Crystal & Space group & System & Theory & Remark & Result \\
\hline
cubic LiAl & Fd$\bar{3}$m & Al self-interstitial & r2SCAN & this method missed its lab check on diffusion in compounds; its lowest form is Al on Li's site plus Li interstitial & migration barrier 0.15 eV; saddle-point energy relative to the unreconstructed defect 0.13 eV \\
cubic Al$_{3}$Sc & Pm$\bar{3}$m & V_Al-V_Sc divacancy & RPBE & the same calculation in r2SCAN missed its lab check on diffusion in compounds; a lower path may exist & migration barrier 1.67 eV; activation energy of diffusion, formation plus migration (stoichiometric crystal at 300 °C) 3.86 eV \\
cubic RhSi & P2$_{1}$3 & Rh self-interstitial & PBEsol & the same calculation in r2SCAN missed its lab check on diffusion in compounds & migration barrier 1.12 eV; activation energy of diffusion, formation plus migration (stoichiometric crystal at 300 °C) 5.38 eV \\
zinc-blende Si$_{0.5}$Ge$_{0.5}$ & - & Au interstitial migration, an ordered alloy, path: the lowest for long-range travel, charge -1 & HSE06 & not checked against measurements & migration barrier 0.88 eV \\
orthorhombic NiSi & Pnma & V_Ni-V_Si divacancy & RPBE & the same calculation in r2SCAN missed its lab check on diffusion in compounds & migration barrier (along a) 0.88 eV; activation energy of diffusion, formation plus migration (along a, stoichiometric crystal at 300 °C) 3.06 eV; migration barrier (along b) 0.77 eV; activation energy of diffusion, formation plus migration (along b, stoichiometric crystal at 300 °C) 2.95 eV \\
cubic Y$_{2}$O$_{3}$ & - & Ge interstitial migration, path: the lowest for long-range travel, charge 0 & PBEsol & not checked against measurements & migration barrier 0.84 eV \\
baddeleyite-type HfO$_{2}$ & - & migration of the $\mathrm{N_{O}}$–$\mathrm{V_{O}}$ pair, path: the lowest for long-range travel along one line, charge +1 & HSE06 & not checked against measurements & migration barrier 2.43 eV \\
TiSi2 & Fddd & Fe migration by the interstitial mechanism, axes a < b < c & RPBE on r²SCAN geometries & not checked against measurements & migration barrier (in all three dimensions) 1.48 eV; solution energy at the highest saddle (against bulk Fe) 2.77 eV \\